Simulation summary

EuCaCs2Sb2 (P-4m2)
functional: r2SCAN+rVV10
absolute value of the spin moment μS at the Eu site (SOC included): 6.89 μ_B

RaSrCu2O4 (P4/mmm)
functional: DFT-r2SCAN
absolute value of the spin moment μS at the Cu site (SOC included): 0.44 μ_B

Co5YbP3 (Pnma)
functional: DFT-r2SCAN
absolute value of the spin moment μS at the Yb site (SOC included): 0.19 μ_B
net spin magnetisation including spin-orbit coupling: 2.58 μB per formula unit

Cu5SnO4(BO3)2 (P21/c)
functional: r2SCAN+U
absolute value of the spin moment μS at the Cu site (SOC included): 0.70 μ_B
net spin magnetisation including spin-orbit coupling: 1.00 μB per formula unit

Co4Mn3Sb (I4/mmm)
functional: DFT-r2SCAN
absolute value of the spin moment μS at the Mn site (SOC included): 3.29 μ_B
absolute value of the spin moment μS at the Co site (SOC included): 1.18 μ_B
net spin magnetisation including spin-orbit coupling: 14.00 μB per formula unit

O2BiF6 (P-1)
functional: r2SCAN+rVV10
absolute value of the spin moment μS at the O site (SOC included): 0.28 μ_B

CuHgPO4 (C2/m)
functional: DFT-r2SCAN
absolute value of the spin moment μS at the Cu site (SOC included): 0.68 μ_B

HfPu2Tl3Se6 (C2/m)
functional: r2SCAN+rVV10
absolute value of the spin moment μS at the Pu site (SOC included): 4.84 μ_B
net spin magnetisation including spin-orbit coupling: 10.65 μB per formula unit

TaNb2VTe8 (R3m)
functional: r2SCAN+rVV10
absolute value of the spin moment μS at the Ta site (SOC included): 0.40 μ_B
absolute value of the spin moment μS at the Nb site (SOC included): 0.51 μ_B
absolute value of the spin moment μS at the V site (SOC included): 1.35 μ_B
net spin magnetisation including spin-orbit coupling: 3.18 μB per formula unit

Cr2Yb2C3 (C2/m)
functional: DFT-r2SCAN
absolute value of the spin moment μS at the Cr site (SOC included): 0.68 μ_B

Hf2Sb (I4/mmm)
functional: DFT-r2SCAN
absolute value of the spin moment μS at the Hf site (SOC included): 0.14 μ_B

PuK2I4Cl2 (C2/m)
functional: r2SCAN+U
absolute value of the spin moment μS at the Pu site (SOC included): 3.85 μ_B